First-principles data

At the r²SCAN+rVV10 shifted to the HSE06 gap level, orthorhombic Sr3Al2As4 (space group Pnnm) shows an index of refraction along a at a wavelength of 589 nm of 3.08, a b-axis refractive index at 589 nm of 3.25 and a nc(589 nm) of 3.36.
At the r²SCAN shifted to the HSE06 gap level, triclinic Tm3AuO6 (space group P-1) shows a RI at 589 nm (vibration direction 37° from a) of 1.96, a RI at 589 nm (25° from the c axis) of 2.19 and a RI at 589 nm (vibration direction 12° from b) of 2.29.
According to r²SCAN+U+rVV10 shifted to the HSE06 gap, rhombohedral MgNiBr4 (space group R-3m) has an ordinary-ray index of refraction at a wavelength of 589 nm of 2.03 and a nc(589 nm) of 1.95.
According to r²SCAN+rVV10 shifted to the HSE06 gap, Tl3PuCl6 (space group P21/c) has a n(589 nm) nearly ⊥ ab of 1.85, a RI at 589 nm (vibration direction 5° from a) of 1.87 and a b-axis refractive index at 589 nm of 1.88.
At the r²SCAN+rVV10 shifted to the HSE06 gap level, trigonal N2H4·H2O (space group P3121) shows an ordinary-ray index of refraction at a wavelength of 589 nm of 1.50 and a nc(589 nm) of 1.48.
According to r²SCAN+rVV10 shifted to the HSE06 gap, monoclinic C8H6N2O3 (space group P21/c) has a RI at 589 nm (vibration direction 17° from a) of 1.62, a b-axis refractive index at 589 nm of 2.08 and a RI at 589 nm (20° from the c axis) of 2.31.
At the r²SCAN+rVV10 shifted to the HSE06 gap level, monoclinic C12H12Br4O2 (space group C2/c) shows a n(589 nm) nearly ⊥ ab of 1.76, a b-axis refractive index at 589 nm of 1.78 and a RI at 589 nm (vibration direction 8° from a) of 1.92.
At the r²SCAN+rVV10 shifted to the HSE06 gap level, C15H15Cl5Cu5N3S3 (space group Cm) shows a RI at 589 nm (vibration direction 52° from a) of 1.98, a RI at 589 nm (35° from the c axis) of 2.28 and a b-axis refractive index at 589 nm of 2.34.
According to r²SCAN+rVV10 shifted to the HSE06 gap, monoclinic C4H12Cu2F4N2O4 (space group C2/c) has a RI at 589 nm (33° from the c axis) of 1.55, a RI at 589 nm (vibration direction 38° from a) of 1.58 and a b-axis refractive index at 589 nm of 1.59.
According to r²SCAN+U shifted to the HSE06 gap, hexagonal Na3LaMn3O3(AsO4)3 (space group P63/m) has an ordinary-ray index of refraction at a wavelength of 589 nm of 1.84 and a nc(589 nm) of 1.94.
According to r²SCAN shifted to the HSE06 gap, Ru2O5 (space group C2/m) has a refractive index at 589 nm for light polarized almost perpendicular to the bc plane of 3.57, a b-axis refractive index at 589 nm of 4.17 and a RI at 589 nm (6° from the c axis) of 6.17.
According to r²SCAN+U shifted to the HSE06 gap, triclinic V2O3F3 (space group P1) has a RI at 589 nm (vibration direction 3° from b) of 2.16, a RI at 589 nm (vibration direction 30° from a) of 2.22 and a RI at 589 nm (17° from the c axis) of 2.27.
According to r²SCAN+rVV10 shifted to the HSE06 gap, In2Se2S (space group I41md) has an ordinary-ray index of refraction at a wavelength of 589 nm of 2.46 and a nc(589 nm) of 2.44.
At the r²SCAN+rVV10 shifted to the HSE06 gap level, triclinic TlRe3S4Cl2 (space group P-1) shows a RI at 589 nm (vibration direction 33° from b) of 3.04, a RI at 589 nm (39° from the c axis) of 3.08 and a RI at 589 nm (vibration direction 19° from a) of 3.24.
At the r²SCAN shifted to the HSE06 gap level, orthorhombic ZrSnO4 (space group Cmmm) shows an index of refraction along a at a wavelength of 589 nm of 1.98, a b-axis refractive index at 589 nm of 2.00 and a nc(589 nm) of 2.10.
At the r²SCAN shifted to the HSE06 gap level, trigonal PbTaNbO6 (space group P-31c) shows an ordinary-ray index of refraction at a wavelength of 589 nm of 2.27 and a nc(589 nm) of 2.22.
At the r²SCAN+rVV10 shifted to the HSE06 gap level, triclinic C9H13Ga (space group P-1) shows a RI at 589 nm (vibration direction 40° from b) of 1.63, a RI at 589 nm (vibration direction 22° from a) of 1.86 and a RI at 589 nm (30° from the c axis) of 1.89.
At the r²SCAN+rVV10 shifted to the HSE06 gap level, triclinic C6H7Cl2N (space group P-1) shows a RI at 589 nm (vibration direction 30° from a) of 1.60, a RI at 589 nm (40° from the c axis) of 1.92 and a RI at 589 nm (vibration direction 13° from b) of 1.93.
At the r²SCAN+rVV10 shifted to the HSE06 gap level, orthorhombic bromine nitrate (NO3Br) (space group P212121) shows an index of refraction along a at a wavelength of 589 nm of 1.76, a b-axis refractive index at 589 nm of 1.65 and a nc(589 nm) of 2.37.
At the r²SCAN+rVV10 shifted to the HSE06 gap level, tetragonal Cs3PaSe8 (space group I-42m) shows an ordinary-ray index of refraction at a wavelength of 589 nm of 2.45 and a nc(589 nm) of 2.75.
At the r²SCAN shifted to the HSE06 gap level, monoclinic BaGeRuO5 (space group C2/c) shows a n(589 nm) for E ⊥ bc of 2.18, a b-axis refractive index at 589 nm of 2.22 and a nc(589 nm) of 3.72.
According to r²SCAN+rVV10 shifted to the HSE06 gap, triclinic C26H24N6O4 (space group P-1) has a RI at 589 nm (vibration direction 33° from b) of 1.56, a RI at 589 nm (vibration direction 28° from a) of 1.90 and a RI at 589 nm (35° from the c axis) of 2.42.
According to r²SCAN shifted to the HSE06 gap, monoclinic K2Ag4Se3 (space group C2/m) has a RI at 589 nm (4° from the c axis) of 2.64, a refractive index at 589 nm for light polarized almost perpendicular to the bc plane of 2.77 and a b-axis refractive index at 589 nm of 2.87.
According to r²SCAN shifted to the HSE06 gap, Pt3TeO8 (space group P63mc) has an ordinary-ray index of refraction at a wavelength of 589 nm of 3.13 and a nc(589 nm) of 2.70.